S in P-1, at 1 GPa; TM; strong-absorption onset (α = 10 μm⁻¹) 2.637 eV; reflectance at 589 nm 23.74 %; refractive index at 589 nm 2.901; extinction coefficient at 589 nm 0.008; refractive index at 193 nm 2.009; extinction coefficient at 193 nm 0.931 [expt.: S (Fddd) at ambient pressure: refractive index 2.038 (native sulphur)]
chalcopyrite LiGaTe2 in I-42d; SevenNet-0 (machine-learned potential); volume per atom 30.8 Å3/atom
intermetallic Pt4CoNi in P4/nmm, tetragonal; PBEsol+DMFT; largest paramagnetic-state d-shell local moment at long times 1.339 μB; largest instantaneous d-shell magnetic moment 1.806 μB; quasiparticle mass enhancement 2.105
lanthanum silver titanium oxide (LaAgTiO4) in P4/nmm, tetragonal, P = 9 GPa; r2SCAN; hole conductivity effective mass (directional harmonic mean) 1.175 m₀
intermetallic CoNiAl2 in P2_1/m, monoclinic, using the CoNiSi2 cell parameters; r2SCAN; calculated Eg 0.00 eV
ordered Hf0.5Ti1.5CN in Pmmm, orthorhombic; PBEsol; ΔHf -1.45 eV per atom
aluminum gallium sulfide (AlGaS3) in R3m, rhombohedral; HSE06+D3; volume per atom 18.6 Å3/atom
intermetallic V2AuAl in I4/mmm, tetragonal; r2SCAN; N(E) within ~0.2 eV of EF 0.640 states/eV per atom; Voigt–Reuss–Hill shear modulus 56.67 GPa; VRH-averaged elastic modulus E 154.1 GPa; second-order elastic constant C11 220.4 GPa; second-order elastic constant C12 211.6 GPa; second-order elastic constant C13 118.0 GPa
zinc aluminum zirconium nitride (ZnAl2ZrN4) in Pm, monoclinic; PBEsol (remark: without LO-TO splitting); top zone-centre optical mode 745 cm-1
barium zirconium palladium antimonide (BaZrPd2Sb2) in P-3m1, trigonal; HSE06 (remark: doubtful: it includes the strain energy of another functional's geometry); ΔHf -1.09 eV per atom
intermetallic W6SnPb in Pm-3, cubic; HSE06; N(E) within ~0.2 eV of EF 0.405 states/eV per atom
TaVIr10 in Imm2; SG4; N(E) within ~0.4 eV of EF 0.858 states/eV per atom
BiSb3S3 in R-3m, rhombohedral; r²SCAN+D3(BJ); theoretical density 5.897 g/cm³; ⟨dNN⟩ 2.779 angstrom; lattice constant a 4.062 angstrom; length of lattice vector c 79.26 angstrom; mean first-shell distance at the S site 2.829 angstrom
intermetallic Ti2RuNiBi2 in I-42d, tetragonal, using the Zr2RuNiBi2 cell parameters; r2SCAN; Voigt–Reuss–Hill shear modulus 39.21 GPa; VRH-averaged elastic modulus E 101.6 GPa; second-order elastic constant C11 146.0 GPa; second-order elastic constant C12 50.50 GPa; second-order elastic constant C13 51.91 GPa
ordered Sr2Zn0.5Cd0.5Pb2OS6 in P-4, tetragonal; LDA (remark: doubtful); hole conductivity effective mass (directional harmonic mean) 1.365 m₀
nickel thallium arsenide (Ni5TlAs) in P4/mmm, tetragonal, using the Ni5AlAs cell parameters; PBEsol; N(E) within ~0.2 eV of EF 0.217 states/eV per atom
BaMg2P2 in I4/mmm; LMBJ; hole conductivity effective mass (directional harmonic mean) 0.606 m₀
intermetallic Sc5Co in C2/m, monoclinic; vdW-DF (remark: doubtful: it includes the strain energy of another functional's geometry); ΔHf -0.12 eV per atom
Ti6C3N2 in C2/m, monoclinic, -1% (010) biaxial strain; r2SCAN; volume per atom 10.7 Å3/atom
intermetallic Sc4Au3Cu in P4/mmm, tetragonal, +1.5% (001) biaxial strain; r2SCAN; volume per atom 19.1 Å3/atom
Na2ScSbSe2S2 in P2/m; HSE06; calculated direct gap Eg,dir 2.081 eV; hole conductivity effective mass (directional harmonic mean) 0.362 m₀
titanium tantalum chromium silicide (Ti4TaCrSi4) in P3m1, trigonal; HSE06 (remark: doubtful); ΔHf 0.06 eV per atom
Rh2CuAl in P2/m, on the lattice of Ni2CuAl; LDA; calculated Eg 0.00 eV
Ca2ZrO4 in I4/mmm; LDA; calculated Eg 3.03 eV
hafnium ruthenium germanide (Hf2RuGe2) in P4/mbm, tetragonal; PBEsol+DMFT; largest paramagnetic-state d-shell local moment at long times 0.060 μB; largest instantaneous d-shell magnetic moment 1.479 μB; quasiparticle mass enhancement 1.050
yttrium palladium copper silicide (YPd4Cu2Si) in R-3m, rhombohedral, -0.75% (0001) biaxial strain; r2SCAN; calculated Eg 0.00 eV
intermetallic CaLaZn in I4mm, tetragonal, [100] axis strained uniaxially by +1.6%; LDA (VWN); calculated Eg 0.00 eV
intermetallic ZrPb in I4_1/amd, tetragonal; r2SCAN; calculated Eg 0.00 eV
tin mercury zinc sulfide (SnHgZn2S4) in I-42m, tetragonal, -3% (001) biaxial strain; PBEsol+D3(BJ); calculated Eg 1.01 eV
intermetallic W4ReMo3Sn4 in Amm2, orthorhombic; PBEsol; volume per atom 18.3 Å3/atom
indium gallium aluminum nitride (InGa3Al2N6) in C222, orthorhombic; LDA; hole conductivity effective mass (directional harmonic mean) 0.449 m₀
zirconium niobium aluminum carbide (Zr3NbAl2C2) in P3m1, trigonal, using the Zr3NbIn2C2 cell parameters; PBEsol; second-order elastic constant C33 188.5 GPa; second-order elastic constant C44 87.37 GPa; ν_VRH 0.183; polycrystalline longitudinal sound velocity 6.428 km/s; transverse sound velocity vt of the polycrystalline aggregate 4.002 km/s; elastic Debye temperature θD 508.4 K